Simulation summary

HISS predicts that MgCd3S4 [P3m1] (remark: without LO-TO splitting) has a top optical phonon of 371 cm-1.